Simulation summary

- exchange reaction TiI₄(g) + BH₃(g) → TiHI₃(g) + BH₂I(g): ωB97M-V//ωB97X-D3(BJ) (remark: not checked against measurements) 298 K reaction enthalpy 83.3 kJ mol⁻¹, free enthalpy of reaction Δ_rG at 100 °C and 1 bar 67.5 kJ mol⁻¹, free enthalpy of reaction Δ_rG at 200 °C and 1 bar 62.6 kJ mol⁻¹, free enthalpy of reaction Δ_rG at 300 °C and 1 bar 57.4 kJ mol⁻¹, free enthalpy of reaction Δ_rG at 400 °C and 1 bar 52.2 kJ mol⁻¹
- gas-phase formation of Sc(NH₂NH)Br₂ and HBr from ScBr₃ and N₂H₄ by protonolysis: CCSD(T)//ωB97X-D3(BJ) (remark: the same calculation in ωB97M-V missed its lab check on transition metals' reaction enthalpies) 298 K reaction enthalpy 14.0 kJ mol⁻¹
- gas-phase reaction AlH2(NHtBu) → AlH2(NH2) + Me2C=CH2: ωB97M(2)//PBE0-D3(BJ) (remark: not checked against measurements) ΔH_298K for the reaction 61.3 kJ mol⁻¹
- gas-phase reaction Ir(CH2CHCHCH2)Cp → IrCp + CH2CHCHCH2: CCSD(T)//PBE0-D3(BJ) (remark: not checked against measurements) ΔH_298K of reaction 464.7 kJ mol⁻¹
- gas-phase reaction AlBrCl2 → AlBrCl + Cl: r2SCAN+rVV10//PBE0-D3(BJ) (remark: not checked against measurements) ΔH_298K of reaction 470.6 kJ mol⁻¹
- the gas-phase reaction CoCp2 → CoCp + Cp: rev-vdW-DF2//PBE0-D3(BJ) (remark: not checked against measurements; a ground state's spin is unsure) ΔH_298K of reaction 402.2 kJ mol⁻¹
- gas-phase formation of GeH₃Cl and H₂ from GeH₄ and HCl by protonolysis: ωB97M-V//ωB97X-D3(BJ) 298 K reaction enthalpy -53.2 kJ mol⁻¹, free enthalpy of reaction Δ_rG at 100 °C and 1 bar -49.7 kJ mol⁻¹, free enthalpy of reaction Δ_rG at 200 °C and 1 bar -49.1 kJ mol⁻¹, free enthalpy of reaction Δ_rG at 300 °C and 1 bar -48.7 kJ mol⁻¹, free enthalpy of reaction Δ_rG at 400 °C and 1 bar -48.4 kJ mol⁻¹
- gas-phase reaction SiMe3(NHSiMe3) + H2O → SiMe3(OH) + SiMe3(NH2): CCSD(T)//PBE0-D3(BJ) (remark: not checked against measurements) ΔH_298K for the reaction -27.5 kJ mol⁻¹